Calculations on the band of the antisymmetric C-H stretch of CH3 bonded to C (12 modes per cell) at the reacting site after the step O-H* + Hf(OiPr)4 → O-Hf(OiPr)3* + iPrOH on α-cristobalite SiO2(101) with 4.9 single silanols per nm² (1.6 nm² cell) with r2SCAN+rVV10 (remark: the product may have lower forms) yield a mean length of the bonds involved in the stretch of 1.093 Å and a Cartesian interatomic force constant along the bond of 29.8 eV/Å².

With r2SCAN+rVV10, we obtain for the band of the symmetric Si-C stretch of CH3 bonded to Si (one mode per cell) at the reacting site after the step SiMe3(NMe2) → SiMe3* + NMe2* on Ru(0001) surface with a (2×2) overlayer of O in hcp hollows at 0.25 ML coverage (1.0 nm² per periodic cell) (remark: the product may have lower forms) a mean length of the bonds involved in the stretch of 1.861 Å and a Cartesian interatomic force constant along the bond of 15.0 eV/Å².

With r2SCAN+rVV10, we obtain for the band of the symmetric Si-C stretch of CH3 bonded to Si (one mode per cell) at the reacting site after the step O-H* + SiMe2(NMe2)2 → O-SiMe2(NMe2)* + HNMe2 on hydroxylated α-Al2O3(0001), with 15.3 bridging OH per nm² (1.4 nm² cell) (remark: the product may have lower forms) a mean length of the bonds involved in the stretch of 1.873 Å, a Cartesian interatomic force constant along the bond of 14.2 eV/Å² and a band composition (share of the assigned motion) of 58 %.

With r2SCAN+rVV10, we obtain for the band of the antisymmetric Si-N stretch of NH bonded to two Si (one mode per cell) at the reacting site before the step Mo(CO)6 → Mo(CO)5* + CO on NH₂/NH-terminated β-Si₃N₄(0001) (6.0 NH₂ nm⁻², 6.0 NH nm⁻²) (1.5 nm² per periodic cell) a mean length of the bonds involved in the stretch of 1.709 Å and a Cartesian interatomic force constant along the bond of 20.4 eV/Å².

Calculations on the band of the symmetric C-H stretch of CH3 bonded to O (2 modes per cell) at the reacting site after the step Si-H* + SiPh(OMe)3 → Si-SiPh(OMe)2* + MeOH on 2×1-reconstructed (100) face of silicon with one hydrogen atom chemisorbed on every dimer atom (1.2 nm² per periodic cell) with r2SCAN+rVV10 (remark: the product may have lower forms) yield a mean length of the bonds involved in the stretch of 1.096 Å and a Cartesian interatomic force constant along the bond of 28.8 eV/Å².